Simulation summary

When Ba2Ni2In (R-3m) (pressurized to 1 GPa) is calculated with PET-OMat-S (machine-learned potential), the mean atomic volume is 31.7 Å³/atom.

When Mg2C (Fm-3m) (+2.25% biaxial strain in the (110) plane) is calculated with AK13, the ⟨ε_∞⟩ is 8.217 and the zero-frequency electronic refractive index (directional average) is 2.867.

We ran r2SCAN on A15 V3Al (uniaxial strain ε = -0.75% along [110]) and found that its calculated E_g is 0.00 eV. When unstrained V3Al (A15, Pm-3n) is measured, the band gap is 0 eV (a metal, no gap).

We ran HSE06 on gadolinium orthogallate (R-3c) (remark: without LO-TO splitting) and found that its top zone-centre optical mode is 733 cm-1.

When RbK2H2F (I4/mmm) is calculated with SevenNet-l3i5 (machine-learned potential), the mean atomic volume is 23.4 Å³/atom.

When YNi2Al (P63/mmc) is calculated with r2SCAN, the formation enthalpy is -0.57 eV atom⁻¹.

When BeCN2 (I-4m2) (+1% uniaxial strain along [001]) is calculated with PET-OMat-S (machine-learned potential) (remark: without LO-TO splitting), the top zone-centre optical mode is 2126 cm-1.

When L12 Pt3Al (-1.2% (001) biaxial strain) is calculated with r2SCAN, the mean atomic volume is 14.5 Å³/atom.